First-principles data

r²SCAN run on Y2Au5Zn5 (space group Pmmm) finished: shear modulus = 41.9 GPa, Young's modulus = 112 GPa, Poisson ratio = 0.34, density = 11.3 g/cm³, hydrostatic bulk modulus = 115 GPa, universal anisotropy index = 0.12
r²SCAN run on RbLi₆NpO₆ (rubidium lithium neptunium oxide) (space group R3̄m) finished: site moments (Np) = 1.85 μB, site moments (O) = -0.03 μB
r²SCAN run on GdNi₃Al₉ intermetallic (space group R32) finished: energy of formation = -0.5 eV per atom
r²SCAN run on La4YSn3 (space group I4/mcm) finished: Curie temperature = 130 K, mean field temperature = 506 K, Curie Weiss temperature = 506 K, magnon bandwidth = 315 meV
r²SCAN run on NaPa(AsO4)2 (space group I-4m2) finished: mean electron mass = 16.00 electron masses
r²SCAN run on HfRuRh₂B (hafnium ruthenium rhodium boride) (space group P4/mmm) finished: wavelength (dip in reflectance) = 540 nm, reflectance (dip in reflectance) = 43 %
r2SCAN+rVV10 run on C9H12CuN2O7 (space group P-1) finished: field gradient Vzz (Cu) = -13.4 ×10²¹ V/m², field gradient's asymmetry (Cu) = 0.33, quadrupole coupling size (Cu) = 71.2 MHz, highest NQR line (Cu) = 36.2 MHz
r²SCAN run on As1 Fe2 Se3 (space group Pm) finished: mean Bader basin volume (Fe) = 10.5 Å³, mean Bader basin volume (As) = 18.5 Å³, mean Bader basin volume (Se) = 19.8 Å³